PuNi (Cmcm): theory against experiment

Density. Calculations give 12.82 g/cm³ with r2SCAN. In the lab it is 12.9 g/cm³ (TlI type, X-ray).